DFT results

## mono-Cl-terminated Si(100)-(2×1) (one Cl bonded to each dimer atom), etch step (*Si)2(*SiCl)Si• + HBr(g) → (*Si)2(*SiCl)SiBr + H(g) (the dangling bond taking Br from HBr), 1.18 nm^2 surface supercell
HSE06-D3(BJ)//r2SCAN+rVV10 with a CCSD(T) cluster correction results
remark: not checked against measurements
adsorption energy of the unreacted molecule (negative = exothermic): -0.26 eV
ΔE_rxn (separated reactants → separated products): 0.26 eV
ΔE_rxn (separated reactants → adsorbed products, before desorption): 0.24 eV
E_des of the gaseous product: 0.02 eV

## α-cristobalite SiO2(101) with 4.9 single silanols per nm², reaction O-MoCl4* + H2 → O-MoHCl3* + HCl (co-reactant's ligand exchange; following O-H* + MoCl5 → O-MoCl4* + HCl; the grafted Mo is bonded to one O of the surface), 1.63 nm² cell
r2SCAN+rVV10 results
remark: not checked against measurements
precursor-state adsorption energy before reaction (negative = bound): -0.07 eV
ΔE_rxn from the separated reactants to the separated products: 0.92 eV
ΔE_rxn from the separated reactants to the adsorbed products, prior to desorption: 0.56 eV
product desorption energy: 0.36 eV

## otherwise H-covered 4H-SiC(11-20), reaction SiCl4(g) → SiCl3* + Cl* (dissociative adsorption; SiCl3 goes to the C atom and Cl to the Si atom) at two bonded surface atoms (bare Si and bare C), periodic surface cell, 1.07 nm²
HSE06-D3(BJ)//r2SCAN+rVV10 results
remark: not checked against measurements
precursor-state adsorption energy before reaction (negative = bound): -0.65 eV
reaction energy from separated reactants to product: -1.96 eV

## 2×1-reconstructed Si0.5Ge0.5(100) surface, one F per dimer atom, etch step F2(g) → F (on a further Si) + F (on its neighbour Si and a further Ge), with the surface's Si-Ge parted (the first reaction of F2 near the Si-Ge dimer bond of (*Ge)(*GeF)(*Si)SiF), bonded neighbors of one Si in the initial state: F (1.59 Å), Si (2.36 Å), Ge (2.39 Å), Ge (2.47 Å), lateral cell area 1.22 nm²
HSE06-D3(BJ)//r2SCAN+rVV10 results
remark: not checked against measurements; one random arrangement of the alloy
adsorption energy of the unreacted molecule (negative = exothermic): 0.01 eV
reaction energy relative to the separated reactants: -5.35 eV

## (110)-oriented RuAl with a clean surface, etch step SF6(g) → F (on 1 Al) + SF5 (on 2 Ru), where the SF5 is held only through its F, with no bond from its S to the surface (SF6 breaking its S-F bond), 1.00 nm^2 surface supercell
rev-vdW-DF2//r2SCAN+rVV10 results
remark: not checked against measurements; its electronic state is in doubt; r2SCAN+rVV10's magnetism here may be an artefact
adsorption energy of the unreacted molecule (negative = exothermic): -0.20 eV
reaction energy relative to the separated reactants: -3.14 eV

## clean iridium (111) surface, reaction N2H4 → NH2* + NH2* (dissociative adsorption), periodic surface cell, 1.02 nm²
rev-vdW-DF2//r2SCAN+rVV10 results
remark: not checked against measurements
precursor-state adsorption energy before reaction (negative = bound): -1.59 eV
reaction energy from separated reactants to product: -1.69 eV
reaction energy ΔE, separated reactants → product, at the most favorable site found: -2.43 eV

## β-Si3N4(0001) with mixed NH2 (6.0 per nm²) and NH (6.0 per nm²) termination, reaction N-H* + Hf(NMe2)4 → N-Hf(NMe2)3* + HNMe2 (first ligand exchange), periodic surface cell, 1.50 nm²
HSE06-D3(BJ)//r2SCAN+rVV10 results
remark: not checked against measurements
precursor-state adsorption energy before reaction (negative = bound): -0.95 eV
ΔE_rxn from the separated reactants to the separated products: -0.75 eV
ΔE_rxn from the separated reactants to the adsorbed products, prior to desorption: -0.80 eV
product desorption energy: 0.04 eV

## otherwise H-covered GaN(0001), reaction NH3(g) + CH3* → NH2* + CH4(g) (exchange with a surface group; the molecule's H atom bonds to the surface group's C atom, and the rest of the molecule stays on the surface) at a surface Sc atom next to Ga, H on three top atoms in four, a neighbouring Ga bears H, 1.05 nm² cell
rev-vdW-DF2//r2SCAN+rVV10 results
remark: not checked against measurements
precursor-state adsorption energy before reaction (negative = bound): -1.82 eV
ΔE_rxn from the separated reactants to the separated products: -2.18 eV
ΔE_rxn from the separated reactants to the adsorbed products, prior to desorption: -2.41 eV
product desorption energy: 0.24 eV